Computed values

Calculations on a single N adatom on Nb(110) with r2SCAN+rVV10 yield a shortest adatom–Nb bond length at the saddle point of the hop with the lowest activation energy of 1.92 angstrom, an adatom height at the transition state of the easiest hop, relative to the clean surface's outermost atom of 1.20 angstrom, a q_Bader at the saddle point of the easiest hop of -1.37 e and an absolute Hirshfeld spin moment of the adatom at the saddle point of the easiest hop of 0.00 Bohr magnetons. With CCSD(T)//ωB97X-D3(BJ), we obtain for the gas-phase dissociation Mg(EtCp)(OH) → Mg(OH) + EtCp (remark: not checked against measurements) a bond dissociation energy (BDE) at 0 K of 3.52 eV. Calculations on an ordered monolayer of the sulfonic acid C10H5F17O3S (R-SO3H → RSO3* + H*, R = 1H,1H,2H,2H-perfluorodecyl, H* on a surface anion) on clean wurtzite ZnO(10-10) (molecules packed at 2.39 per nm², 2 to a cell) with BEEF-vdW on rev-vdW-DF2 geometries (remark: not checked against measurements) yield an energy of reaction per attached molecule starting from the unfunctionalised substrate and the gas (negative if downhill) of -3.30 eV. With r2SCAN + harmonic transition-state theory, we obtain for an excess carbon atom in a-Ta36Si14N50 (average over simulation cells, without tunneling correction) (remark: not checked against measurements; a cell of the glass isn't fully settled; the settled glass's own saddles weren't calculated, which makes the barrier unsure; a most stable site has a host atom moved to another place, and a lower one may have been missed; mostly host atoms move at a saddle, so the prefactor is poor; for H in metallic glasses such barriers are mostly above the measured ones; a learned potential made the glass; may be off by several orders of magnitude) a base-10 logarithm of the diffusivity in m²/s at 25 °C of -61.9, a base-10 logarithm of the diffusivity in m²/s at 100 °C of -50.8 and a base-10 logarithm of the diffusivity in m²/s at 400 °C of -31.2.